Computed values

LAK on r2SCAN geometries predicts that a Ga atom (bonded to 4 O at 1.82 to 1.91 Å) in am-InGaZnO4 (sample 7, generated by quenching, no defect introduced) (remark: such values missed their lab check; a learned potential made the glass; the sign means little, as η is near 1) has a quadrupole interaction constant C_Q of the ⁷¹Ga nucleus of -15.7 MHz.